Calculated properties

Formula; Symmetry; Case; Functional; Remark; Result
orthorhombic Fe3Al2B2; Cmmm, no. 65; (1 0 0)-oriented surface, film thickness 4.3 Å; PBEsol; -; "density of states within about 0.2 eV of the Fermi level 0.916 states/eV per atom; spin polarisation near the Fermi level -24.60 %; largest spin moment on one atom 2.487 μB"
rhombohedral SrAu2Cu; R-3m, no. 166; (10-10)-oriented surface, film thickness 6.4 Å; HSE06; doubtful; density of states within about 0.2 eV of the Fermi level 0.304 states/eV per atom
Y2Ge3; Immm; -; LDA; -; density of states within about 0.2 eV of the Fermi level 0.376 states/eV per atom
monoclinic La6C2N; C2/m, no. 12; (0 1 0)-oriented surface, film thickness 5.5 Å; vdW-DF-C09; -; density of states within about 0.2 eV of the Fermi level 1.032 states/eV per atom